Simulation summary

Task: estimate the HISS result for rhombohedral KNa2BiBr6 in R3 (+0.8% equibiaxial strain in (0001)) (remark: without LO-TO splitting).
Answer: maximum zone-center phonon frequency (no LO-TO splitting) 166 cm-1

Q: What does PET-OMAD-S (machine-learned potential) give for TaCu2Al in P4/mmm (remark: without LO-TO splitting)?
A: The maximum zone-center phonon frequency (no LO-TO splitting) is 287 cm-1.

Task: estimate the DFT (r2SCAN) result for LaAlTe2 in Pm (-2.4% uniaxial strain along [001]) (remark: without LO-TO splitting).
Answer: maximum zone-center phonon frequency (no LO-TO splitting) 288 cm-1

Q: What does DFT (r2SCAN) give for trigonal Hg6S5Te in P3m1 (remark: without LO-TO splitting)?
A: The maximum zone-center phonon frequency (no LO-TO splitting) is 277 cm-1.

Q: What does MACE-MPA-0 (machine-learned potential) give for D022 TaNi3 in I4/mmm (remark: without LO-TO splitting)?
A: The maximum zone-center phonon frequency (no LO-TO splitting) is 226 cm-1.

Q: What does PET-OMat-S (machine-learned potential) give for trigonal Ca2Ni3 in P-3m1 (keeping the Sr2Ni3 lattice) (remark: without LO-TO splitting)?
A: The maximum zone-center phonon frequency (no LO-TO splitting) is 253 cm-1.

Q: What does r²SCAN+D3(BJ) give for Rb2TeO2F4 in I4/m (remark: without LO-TO splitting)?
A: The maximum zone-center phonon frequency (no LO-TO splitting) is 838 cm-1.

Task: estimate the hybrid DFT (HSE06) result for hexagonal RbYS2 in P63/mmc (+1.5% equibiaxial strain in (10-10)) (remark: without LO-TO splitting).
Answer: maximum zone-center phonon frequency (no LO-TO splitting) 311 cm-1

Task: estimate the DFT (PBEsol) result for ZnInAlS4 in I-4 (-1.5% biaxial strain in the (100) plane) (remark: without LO-TO splitting).
Answer: maximum zone-center phonon frequency (no LO-TO splitting) 449 cm-1

Q: What does DFT (r2SCAN) give for tetragonal ordered Cd0.25Hg0.25Zn0.5Te in P-42m (remark: without LO-TO splitting)?
A: The maximum zone-center phonon frequency (no LO-TO splitting) is 167 cm-1.

Task: estimate the DFT (PBEsol) result for rhombohedral Mg2AlBiO6 in R3 (remark: without LO-TO splitting).
Answer: maximum zone-center phonon frequency (no LO-TO splitting) 616 cm-1

Q: What does DFT (r2SCAN) give for SbSO in I4/mmm (-2% uniaxial strain along [110]) (remark: without LO-TO splitting)?
A: The maximum zone-center phonon frequency (no LO-TO splitting) is 522 cm-1.

Q: What does DFT (PBEsol) give for cubic NaAgS in F-43m (remark: without LO-TO splitting)?
A: The maximum zone-center phonon frequency (no LO-TO splitting) is 240 cm-1.

Q: What does SevenNet-0 (machine-learned potential) give for orthorhombic TiTa2C2 in Immm (remark: without LO-TO splitting)?
A: The maximum zone-center phonon frequency (no LO-TO splitting) is 610 cm-1.

Q: What does hybrid DFT (HSE06) give for LuRu2P2 in I4/mmm (remark: without LO-TO splitting)?
A: The maximum zone-center phonon frequency (no LO-TO splitting) is 472 cm-1.

Task: estimate the GAM result for trigonal ordered In0.75Al0.25As0.5Sb0.5 in P3m1 (uniaxial strain ∥ [0001]: +2%) (remark: without LO-TO splitting).
Answer: maximum zone-center phonon frequency (no LO-TO splitting) 298 cm-1

Task: estimate the DFT (PBEsol) result for tetragonal BaPdTe in I41md (remark: without LO-TO splitting).
Answer: maximum zone-center phonon frequency (no LO-TO splitting) 168 cm-1

Q: What does DFT (r2SCAN) give for Cu2HgSnSe3Te in Cm (-1.5% biaxial strain in the (010) plane, other dimensions held) (remark: without LO-TO splitting)?
A: The maximum zone-center phonon frequency (no LO-TO splitting) is 231 cm-1.

Task: estimate the DFT (r2SCAN) result for antifluorite Li2Te in Fm-3m (remark: without LO-TO splitting).
Answer: maximum zone-center phonon frequency (no LO-TO splitting) 301 cm-1

Task: estimate the hybrid DFT (HSE06) result for rhombohedral RbRhTe2 in R-3m (remark: without LO-TO splitting).
Answer: maximum zone-center phonon frequency (no LO-TO splitting) 208 cm-1

Task: estimate the r²SCAN+D3(BJ)-ATM result for trigonal Mg3SSe2 in P3m1 (remark: without LO-TO splitting).
Answer: maximum zone-center phonon frequency (no LO-TO splitting) 388 cm-1

Task: estimate the DFT (PBEsol) result for rhombohedral Al7N3Sb4 in R3 (keeping the Ga7N3Sb4 lattice) (remark: without LO-TO splitting).
Answer: maximum zone-center phonon frequency (no LO-TO splitting) 539 cm-1

Task: estimate the CHGNet 0.3.0 (machine-learned potential) result for tetragonal Fe5NiGa2 in I4/mmm (-2% equibiaxial strain in (100)) (remark: without LO-TO splitting).
Answer: maximum zone-center phonon frequency (no LO-TO splitting) 224 cm-1

Task: estimate the DFT (LDA) result for Ca4SeTe3 in Cmmm (remark: without LO-TO splitting).
Answer: maximum zone-center phonon frequency (no LO-TO splitting) 247 cm-1

Q: What does DFT (PBEsol) give for orthorhombic Lu2NiZnSi2 in Pmm2 (remark: doubtful: it relaxed to a cell whose proportions differ from the given one's by over 8%; without LO-TO splitting)?
A: The maximum zone-center phonon frequency (no LO-TO splitting) is 371 cm-1.

Q: What does hybrid DFT (HSE06) give for tetragonal WCo2Cu in I4/mmm (keeping the WRh2Cu lattice) (remark: doubtful; without LO-TO splitting)?
A: The maximum zone-center phonon frequency (no LO-TO splitting) is 230 cm-1.

Task: estimate the DFT (r2SCAN) result for tetragonal Cr2Tl in I4/mmm (remark: without LO-TO splitting).
Answer: maximum zone-center phonon frequency (no LO-TO splitting) 342 cm-1

Task: estimate the DFT (PBEsol) result for HfZrZnIn in I4/mmm (at 15 GPa) (remark: without LO-TO splitting).
Answer: maximum zone-center phonon frequency (no LO-TO splitting) 244 cm-1

Q: What does DFT (LDA) give for TaAl2Cu in P4/mmm (remark: without LO-TO splitting)?
A: The maximum zone-center phonon frequency (no LO-TO splitting) is 386 cm-1.

Q: What does DFT (r2SCAN) give for rhombohedral Na3WO3F3 in R3 (remark: without LO-TO splitting)?
A: The maximum zone-center phonon frequency (no LO-TO splitting) is 934 cm-1.

Q: What does DFT (PBEsol) give for TaFePtPd in I-4m2 (+2% biaxial strain in the (001) plane) (remark: without LO-TO splitting)?
A: The maximum zone-center phonon frequency (no LO-TO splitting) is 188 cm-1.

Q: What does DFT (r2SCAN) give for tetragonal NbPd2Al in P4/mmm (remark: without LO-TO splitting)?
A: The maximum zone-center phonon frequency (no LO-TO splitting) is 312 cm-1.